DFT results

When a C atom (in C8H21HfN2O; bonded to 2 H, N and C; one of 4 alike) of the adsorbed product of the step O-Hf(NEt2)3* + H2O → O-Hf(NEt2)2(OH)* + HNEt2 (earlier: Hf(NEt2)4 binds at O-H and loses NEt2 as HNEt2) on α-cristobalite SiO₂ (101) with silanol number α_OH = 4.9 nm⁻² (single silanols) (surface concentration Γ = 0.61 nm⁻²) is calculated with HSE06 ΔSCF on r2SCAN+rVV10 geometries (remark: not checked against measurements; the product may have lower forms), the core-level C 1s binding-energy shift (relative to C bonded to 2 H, N and C in gaseous Hf(NEt2)4, a mean over 8 such atoms) is -0.13 eV.